DFT results

Calculations on Fe substituting for Al (site 1 of 7) in Co3Ni4Al7 (P4mm) (7.14% Fe) with v2-sregTM yield a spin polarization around the Fermi energy of 0.85 % and a max. atomic spin moment ms of 2.810 μ_B. With WC, we obtain for the (100) surface of FeCo5Ni2 (I4/mmm) (3.5 Å film) (remark: doubtful) a spin polarization around the Fermi energy of -80.12 %. With DFT-LDA, we obtain for a neutral Sn-on-Ir antisite in Sc3Ir2CoSn3 (P-62m) (27-atom cell) a spin polarization around the Fermi energy of -0.85 %, a net spin magnetization integrated over the cell of 0.261 μ_B and a max. atomic spin moment ms of 0.136 μ_B. With HSE12s, we obtain for the (100) surface of TiFe2Al5 (I4/mmm) (3.9 Å film) a spin polarization around the Fermi energy of 4.59 % and a max. atomic spin moment ms of 2.990 μ_B. Calculations on Mn substituting for Cu in AgCuAl6 (Fm-3m) (1 in 4) with hybrid DFT (HSE06) (remark: doubtful) yield a spin polarization around the Fermi energy of -0.29 %. Calculations on a (100)-oriented surface of tetragonal PrTiGe (praseodymium titanium germanide) (P4/nmm) (8.0 Å thick film) with DFT (PBEsol) yield a spin polarization around the Fermi energy of 71.72 % and a max. atomic spin moment ms of 2.308 μ_B. With DFT (r2SCAN), we obtain for tetragonal intermetallic Ru2Co2CuAl5 (101) (P4/mmm) (11.6 Å thick film) (remark: doubtful) a spin polarization around the Fermi energy of -9.00 %. With hybrid DFT (HSE06), we obtain for EuGa4 (I4/mmm) a spin polarization around the Fermi energy of 8.93 % and a max. atomic spin moment ms of 6.976 μ_B. Calculations on Ge substituting for Sb in EuCuSb (P63/mmc) (1 in 8) with DFT (r2SCAN) yield a spin polarization around the Fermi energy of 97.13 %, a net spin magnetization integrated over the cell of 55.19 μ_B and a max. atomic spin moment ms of 6.887 μ_B. With hybrid DFT (HSE06), we obtain for cubic terbium dodecaboride (001) (Fm-3m) (7.4 Å thick film) (remark: doubtful: differences from other cells or methods may come from unequal k-meshes, smearings or other settings) a spin polarization around the Fermi energy of 29.66 %. Calculations on Heusler FeCo2Ge with DFT (r2SCAN) (remark: doubtful) yield a spin polarization around the Fermi energy of 17.80 %. With DFT (PBEsol), we obtain for substitutional Al on the In site (Al(In)) in tetragonal intermetallic U2Ni2In (P4/mbm) (1/6 substitution) (remark: doubtful: the average over energy may be far from the value at the Fermi level itself, and can even change the other way) a spin polarization around the Fermi energy of 54.34 %. With mTASK, we obtain for tetragonal intermetallic CoPt3 (110) (P4/mmm) (7.7 Å thick film) a spin polarization around the Fermi energy of -25.24 % and a max. atomic spin moment ms of 2.409 μ_B. Calculations on a (001)-oriented surface of monoclinic Ti2Cr2C3 (titanium chromium carbide) (C2/m) (9.6 Å thick film) with DFT (r2SCAN) (remark: doubtful) yield a spin polarization around the Fermi energy of 36.55 % and a max. atomic spin moment ms of 2.127 μ_B. Calculations on a (110)-oriented surface of cubic NbRhSb (niobium rhodium antimonide) (F-43m) (6.5 Å thick film) with DFT (r2SCAN) yield a spin polarization around the Fermi energy of -50.72 %. With hybrid DFT (HSE06), we obtain for a (110)-oriented surface of monoclinic Ca2Cr3O8 (calcium chromium oxide) (C2/m) (5.1 Å thick film) a spin polarization around the Fermi energy of 100 %. Calculations on orthorhombic intermetallic FeCoNi (001) (Pnma) (11.2 Å thick film) with DFT (r2SCAN) (remark: doubtful: the cells may differ in a second way, such as a distortion that only some of them made, so their differences needn't come from the stated change) yield a spin polarization around the Fermi energy of -48.81 % and a max. atomic spin moment ms of 3.230 μ_B. With GAM, we obtain for a neutral Ta vacancy (V(Ta)) in tetragonal intermetallic Ta2WCo9 (P4/mmm) (48-site supercell) a spin polarization around the Fermi energy of -73.93 % and a max. atomic spin moment ms of 1.261 μ_B. Calculations on D019 Ni3In with DFT (r2SCAN) (remark: doubtful: the average over energy may be far from the value at the Fermi level itself, and can even change the other way) yield a spin polarization around the Fermi energy of -40.40 %. With DFT (r2SCAN), we obtain for a neutral Fe vacancy in FeRh2Sn (I4/mmm) (32-atom cell) a spin polarization around the Fermi energy of -25.82 %, a net spin magnetization integrated over the cell of 28.77 μ_B and a max. atomic spin moment ms of 3.441 μ_B. Calculations on cubic intermetallic TiFe2Ga (110) (Fm-3m) (6.1 Å thick film) with DFT-LDA (remark: doubtful) yield a spin polarization around the Fermi energy of -33.78 %. With hybrid DFT (HSE06), we obtain for cubic intermetallic MnGa12 (001) (Im-3) (7.5 Å thick film) a spin polarization around the Fermi energy of -3.94 % and a max. atomic spin moment ms of 3.852 μ_B. Calculations on MoPt4Ni3 (C2/m) with DFT (r2SCAN) (remark: doubtful) yield a spin polarization around the Fermi energy of -31.18 %. With DFT-LDA, we obtain for a freestanding sheet of rhombohedral VSb3Se8 (R-3m) (1-layer slab) (remark: doubtful) a spin polarization around the Fermi energy of 37.35 %. With r2SCAN+rVV10, we obtain for Cr substituting for Mo (15-fold site) in Mo4Ni3 (Cmmm) (1 in 16) a spin polarization around the Fermi energy of -0.06 %, a net spin magnetization integrated over the cell of 8.848 μ_B and a max. atomic spin moment ms of 3.009 μ_B. With optB86b-vdW, we obtain for L12 Fe3Ge (remark: doubtful) a spin polarization around the Fermi energy of -51.76 %. Calculations on tetragonal intermetallic TiNb2Mn3 (110) (P4/mmm) (8.5 Å thick film) with DFT (PBEsol) yield a spin polarization around the Fermi energy of -27.18 % and a max. atomic spin moment ms of 1.660 μ_B. With TM, we obtain for a neutral As vacancy (V(As)) (next to 1 As, 2 Co and 1 Fe) in monoclinic FeCoAs4 (iron cobalt arsenide) (P2/m) (24-site supercell) a spin polarization around the Fermi energy of 11.42 %, a net spin magnetization integrated over the cell of 1.016 μ_B and a max. atomic spin moment ms of 0.828 μ_B. With r2SCAN+rVV10, we obtain for a (11-20)-oriented surface of hexagonal TaFeB4 (tantalum iron boride) (P6/mmm) (4.6 Å thick film) a spin polarization around the Fermi energy of -2.29 % and a max. atomic spin moment ms of 2.093 μ_B. With hybrid DFT (HSE06), we obtain for cubic intermetallic HfFePtAl (110) (F-43m) (4.4 Å thick film) (remark: doubtful) a spin polarization around the Fermi energy of -16.76 %. With DFT (PBEsol), we obtain for a (11-20)-oriented surface of hexagonal EuPdP (europium palladium phosphide) (P63/mmc) (6.2 Å thick film) a spin polarization around the Fermi energy of 62.85 % and a max. atomic spin moment ms of 6.675 μ_B. With DFT (PBEsol), we obtain for neutral Co on the Ta site (Co(Ta)) in tetragonal intermetallic Ti2Ta2Co (I4/mmm) (25-site supercell) a spin polarization around the Fermi energy of -1.07 % and a max. atomic spin moment ms of 0.380 μ_B.